Calculated properties

Compound  Case  Method  Result
gaseous IrCp⁻  quartet, anion of: (cyclopentadienyl)iridium  ωB97X-D3(BJ)  central atom–ligand distance d(Ir–C) 2.260 Å
product complex of the gas-phase protolysis Ir(EtCp)(cod) + HI → Ir(cod)I + EtCpH  singlet; EtCpH: 1-ethylcyclopentadiene, cod: 1,5-cyclooctadiene  ωB97X-D3(BJ)  length of the Ir–C bond that is cleaved in the reaction 2.14 Å; Mayer bond order of the Ir–C bond broken in the reaction 2.17; length of the H–I bond that is cleaved in the reaction 2.79 Å; Mayer bond order of the H–I bond broken in the reaction 0.00; d(Ir–I) for the bond formed by the reaction 2.70 Å; Mayer bond order of the Ir–I bond formed in the reaction 0.75
product complex of the gas-phase silylation Ir(C2H4)2Cp + SiH4 → Ir(C2H4)2(SiH3) + CpH  2S+1 = 1  ωB97X-D3(BJ)  length of the Ir–C bond that is cleaved in the reaction 2.15 Å; Mayer bond order of the Ir–C bond broken in the reaction 2.21; length of the H–Si bond that is cleaved in the reaction 2.64 Å; Mayer bond order of the H–Si bond broken in the reaction 0.00; d(Ir–Si) for the bond formed by the reaction 2.38 Å; Mayer bond order of the Ir–Si bond formed in the reaction 0.84
gas-phase ligand exchange Ir(C2H4)2Cp + Al(CH3)3 → Ir(C2H4)2(CH3) + Al(CH3)2Cp  -  ωB97X-D3(BJ)  r(Ir–C) of the reacting bond in the first reactant 2.19 Å; BO_Mayer(Ir–C) of the reacting bond in reactant 1 1.98; q(Ir) (Hirshfeld, reactant 1) 0.20 e; r(Al-C) for the reacting bond of reactant 2 1.96 Å; Mayer bond order of the reacting Al-C bond in the second reactant 1.05; Hirshfeld (stockholder) charge of aluminum in the second reactant 0.59 e
ligand-exchange intermediate for Ir(CH₂CHCH₂)(CO)₃(g) + Si₂H₆(g) → IrH(CO)₃(g) + CH₂CHCH₂SiH₂SiH₃(g)  S = 0, its only reacting bonds being the original Ir–C and the newly formed Ir–H  ωB97X-D3(BJ)  length of the Ir–C bond that is cleaved in the reaction 2.17 Å; Mayer bond order of the Ir–C bond broken in the reaction 0.80; length of the Si–H bond that is cleaved in the reaction 2.68 Å; Mayer bond order of the Si–H bond broken in the reaction 0.08; d(Ir–H) for the bond formed by the reaction 1.62 Å; Mayer bond order of the Ir–H bond formed in the reaction 0.77
product complex of the gas-phase protolysis Ir(C2H4)2Cp + N2H4 → Ir(NH2NH)(C2H4)2 + CpH  2S+1 = 1  ωB97X-D3(BJ)  length of the Ir–C bond that is cleaved in the reaction 2.17 Å; Mayer bond order of the Ir–C bond broken in the reaction 1.30; length of the H–N bond that is cleaved in the reaction 2.61 Å; Mayer bond order of the H–N bond broken in the reaction 0.00; d(Ir–N) for the bond formed by the reaction 2.05 Å; Mayer bond order of the Ir–N bond formed in the reaction 1.23
activated complex through which Ir(CH₂CHCH₂)(CO)₃ and BH₃ exchange ligands in the gas phase to form IrH(CO)₃ and BH₂CH₂CHCH₂  singlet reaction channel  ωB97X-D3(BJ)  d(Ir–C) of the breaking bond 2.16 Å; Mayer bond index of the breaking Ir···C bond 0.78; d(B–H) of the breaking bond 1.22 Å; Mayer bond index of the breaking B···H bond 0.94; bond-forming Ir···H distance 2.33 Å; Mayer bond order of the forming Ir-H bond 0.00
activated complex in the gas-phase protolytic reaction between Ir(CH₂CHCH₂)(CO)₃ and HCl that yields IrCl(CO)₃ and CH₃CHCH₂  singlet reaction channel  ωB97X-D3(BJ)  d(Ir–C) of the breaking bond 2.22 Å; Mayer bond index of the breaking Ir···C bond 0.73; d(H–Cl) of the breaking bond 1.54 Å; Mayer bond index of the breaking H···Cl bond 0.50; bond-forming Ir···Cl distance 2.58 Å; Mayer bond order of the forming Ir-Cl bond 0.34
intermediate of the gas-phase ligand exchange Ir(MeCp)(chd) + AlCl3 → Ir(chd)Cl + Al(MeCp)Cl2  singlet, with both the old and the new bonds; chd: 1,3-cyclohexadiene  ωB97X-D3(BJ)  length of the Ir–C bond that is cleaved in the reaction 2.31 Å; Mayer bond order of the Ir–C bond broken in the reaction 0.92; length of the Al–Cl bond that is cleaved in the reaction 2.19 Å; Mayer bond order of the Al–Cl bond broken in the reaction 0.89; d(Ir–Cl) for the bond formed by the reaction 2.51 Å; Mayer bond order of the Ir–Cl bond formed in the reaction 0.32
transition state of the gas-phase protolysis Ir(MeCp)(chd) + HCOOH → Ir(HCOO)(chd) + MeCpH  singlet path; MeCpH: 1-methylcyclopentadiene, chd: 1,3-cyclohexadiene  ωB97X-D3(BJ)  d(Ir–C) of the breaking bond 2.22 Å; Mayer bond index of the breaking Ir···C bond 0.98; d(H–O) of the breaking bond 1.24 Å; Mayer bond index of the breaking H···O bond 0.44; bond-forming Ir···O distance 2.15 Å; Mayer bond order of the forming Ir-O bond 0.38
gaseous Ir(CO)3⁻  singlet, anion of: tricarbonyliridium  ωB97X-D3(BJ)  central atom–ligand distance d(Ir–C) 1.888 Å; angle C-Ir-C 120 degrees
an intermediate of the gas-phase ligand exchange Ir(EtCp)(chd) + AlCl3 → Ir(chd)Cl + Al(EtCp)Cl2  singlet, with both the old and the new bonds; chd: 1,3-cyclohexadiene  ωB97X-D3(BJ)  length of the Ir–C bond that is cleaved in the reaction 2.31 Å; Mayer bond order of the Ir–C bond broken in the reaction 0.86; length of the Al–Cl bond that is cleaved in the reaction 2.20 Å; Mayer bond order of the Al–Cl bond broken in the reaction 0.86; d(Ir–Cl) for the bond formed by the reaction 2.51 Å; Mayer bond order of the Ir–Cl bond formed in the reaction 0.34